Ge$_{5}$Si$_{5}$C$_{2}$ (P1), gallium at the silicon position (site 5 of 5), 1 of 10 replaced
functional: LDA
density of states within about 0.4 eV of the Fermi level: 0.131 states/eV per atom

Nb$_{4}$TaIr$_{11}$ (Amm2), close dopant pair
functional: r2SCAN+SOC
density of states within about 0.4 eV of the Fermi level: 0.498 states/eV per atom

Nb$_{2}$MoN$_{3}$ (P$\bar{6}$m2), neutral molybdenum on the niobium site (site 2 of 3), calculated in a cell of 48 atoms
functional: PBEsol
density of states within about 0.4 eV of the Fermi level: 0.433 states/eV per atom

Y2RhPt5 (Pbam), neutral Pt-on-Y antisite, 32-atom cell
functional: r2SCAN+SOC
density of states within about 0.4 eV of the Fermi level: 0.789 states/eV per atom

ScIrCoB$_{2}$ (I$\bar{4}$m2)
functional: OFR2
density of states within about 0.4 eV of the Fermi level: 0.463 states/eV per atom

potassium vanadium antimonide (P6/mmm), bismuth at the antimony position (6-fold site), 1 of 15 replaced
functional: rVV10
density of states within about 0.4 eV of the Fermi level: 0.635 states/eV per atom

CPb3 (Pmmn)
functional: OFR2
density of states within about 0.4 eV of the Fermi level: 0.453 states/eV per atom

L12 TiRh$_{3}$
functional: PBEsol
density of states within about 0.4 eV of the Fermi level: 0.904 states/eV per atom

AuInSn (Cm), neutral missing gold atom (site 1 of 4), calculated in a cell of 36 atoms
functional: PBEsol
density of states within about 0.4 eV of the Fermi level: 0.401 states/eV per atom

SrRhPdP$_{2}$ (I$\bar{4}$m2), lithium at the palladium position, 1 of 5 replaced
functional: r2SCAN+SOC
density of states within about 0.4 eV of the Fermi level: 0.532 states/eV per atom

SnPt$_{11}$Al$_{4}$ (P4/mmm), middle dopant–dopant configuration
functional: r2SCAN
density of states within about 0.4 eV of the Fermi level: 0.235 states/eV per atom
interaction energy of the pair (negative for attraction): 0.629 eV

Li$_{2}$CaZrAs$_{4}$ (P4mm), magnesium at the lithium position, 25% Mg substitution
functional: r2SCAN
density of states within about 0.4 eV of the Fermi level: 0.235 states/eV per atom

orthorhombic platinum monosilicide, gallium at the silicon position, 6.25% Ga substitution
functional: r2SCAN
density of states within about 0.4 eV of the Fermi level: 0.220 states/eV per atom

Sc$_{3}$PdGa$_{2}$ (P4/mmm)
functional: PBEsol
density of states within about 0.4 eV of the Fermi level: 0.584 states/eV per atom
shear modulus (Hill average): 42.17 GPa
Young's modulus (Hill average): 110.4 GPa
elastic constant C11: 128.0 GPa
elastic constant C12: 86.73 GPa
elastic constant C13: 79.69 GPa

Ca$_{3}$Pd$_{4}$Sn$_{2}$ (C2/m), silicon at the tin position, 1 of 8 replaced
functional: GAM
remark: doubtful
density of states within about 0.4 eV of the Fermi level: 0.492 states/eV per atom

Ta$_{5}$Mo$_{3}$ (I4mm)
functional: HSE06
density of states within about 0.4 eV of the Fermi level: 0.729 states/eV per atom